DFT results

Q: What does optB88-vdW give for ordered Ge<sub>0.2</sub>Si<sub>0.8</sub> (R-3m)?
A: The calculated band gap is 0.71 eV.
As measured, Ge0.2Si0.8 (alloy, amorphous) has an optical gap of 1.62 eV (film, hydrogenated (a-Si1-xGex:H), glow discharge).